First-principles data

[r2SCAN] amorphous mixed oxide of indium, gallium and zinc in the atomic proportions 3:2:1, O atom (bonded to 3 In; to 2 In and 1 Ga without the defect; 2.26 Å from the defect) at interstitial H (charge -1; as H on metal; nearest metals Ga at 1.5 Å, In at 2.3 Å, Ga at 3.4 Å, Ga at 3.7 Å and Zn at 3.8 Å) (remark: such values missed their lab check; a learned potential made the glass; usually not the lowest form at this charge; includes a lasting rearrangement of the glass): ¹⁷O quadrupolar coupling constant C_Q = 5.65 MHz, asymmetry parameter η of the electric field gradient tensor = 0.55
[HSE06 on r²SCAN geometries] amorphous mixed oxide of indium, gallium and zinc in the atomic proportions 1:4:1, O atom (bonded to 3 Ga; 2.95 Å from the defect) at interstitial H (charge +1; as a hydroxyl; nearest metals Ga at 2.4 Å, Ga at 2.4 Å, Ga at 2.8 Å, Zn at 2.9 Å and Ga at 3.0 Å) (remark: such values missed their lab check; a learned potential made the glass): ¹⁷O quadrupolar coupling constant C_Q = 6.98 MHz
[HSE06 on r²SCAN geometries] amorphous GaZnO_x (Ga/Zn = 5/1), O atom (bonded to 3 Ga; 3.97 Å from the defect) at interstitial H (charge +1; as a hydroxyl; nearest metals Ga at 2.4 Å, Ga at 2.5 Å, Ga at 2.7 Å, Ga at 3.1 Å and Ga at 3.4 Å) (remark: such values missed their lab check; a learned potential made the glass; includes a lasting rearrangement of the glass): ¹⁷O quadrupolar coupling constant C_Q = 4.73 MHz